{"formula": "Si(110), with one H on each top Si atom", "case": "recoil ejection of SiH from the surface, kick 50° from the outward normal at a random open azimuth to the group SiH as a whole, which has 3 Si-Si bonds to the surface and whose Si lies 1.22 Å below the highest atom, 1.25 nm² cell at 0 K, one trajectory after a recoil of 12.64 eV", "xc": "r²SCAN molecular dynamics", "force pulling the SiH back (at 91.21 fs) [eV/Å]": 1.01, "force pulling the SiH back (at 120.83 fs) [eV/Å]": 0.25, "force pulling the SiH back (at 155.54 fs) [eV/Å]": 0.02}